DFT results

Calculations on the formation of HF* and Al* from AlF* and H* on Mo(111) with rev-vdW-DF2 yield an Al-F bond length in the transition state (breaking bond) of 2.04 Å, a fluorine-hydrogen distance in the activated complex (bond being formed) of 1.06 Å, an imaginary frequency of the transition state (magnitude, rigid slab) of 193 cm^-1, a net atomic Bader charges summed over the adsorbate in the transition state of 0.34 e and a ZPE(TS) − ZPE(reactant state) of -0.03 eV.
With rev-vdW-DF2, we obtain for the decomposition of chemisorbed or physisorbed AlF2I to surface-bound AlFI and F on Al/Ir-terminated IrAl(110) an Al-F bond length in the transition state (breaking bond) of 2.94 Å, an imaginary frequency of the transition state (magnitude, rigid slab) of 102 cm^-1, a net atomic Bader charges summed over the adsorbate in the transition state of -0.43 e and a ZPE(TS) − ZPE(reactant state) of -0.02 eV.
Calculations on Al(C2H5)2F(a) → Al(C2H5)2(a) + F(a) on the Al-terminated (110) face of Al3Ta with rev-vdW-DF2 yield an Al-F bond length in the transition state (breaking bond) of 3.07 Å, an imaginary frequency of the transition state (magnitude, rigid slab) of 119 cm^-1, a net atomic Bader charges summed over the adsorbate in the transition state of -1.24 e and a ZPE(TS) − ZPE(reactant state) of -0.02 eV.
With rev-vdW-DF2, we obtain for the reaction AlF2* → AlF* + F* on Ru(0001) an Al-F bond length in the transition state (breaking bond) of 2.66 Å, an imaginary frequency of the transition state (magnitude, rigid slab) of 129 cm^-1, a net atomic Bader charges summed over the adsorbate in the transition state of 0.25 e and a ZPE(TS) − ZPE(reactant state) of -0.03 eV.